crystal  symmetry  functional  volume per atom [Å³ per atom]
PtRu3  Pm-3m  DFT (r2SCAN)  14
Hf5Cr  Cmmm  DFT-PBEsol  20